We ran DFT-PBEsol on HfTiNi2Si2 (R3m) (-1.5% biaxial strain in the (0001) plane) and found that its directional harmonic mean hole mass ⟨1/mh*⟩⁻¹ is 0.921 mₑ, its energy relative to the unstrained structure is 7.263 meV atom⁻¹ and its direction-averaged in-plane stress σip (positive for tension) is -5.197 GPa.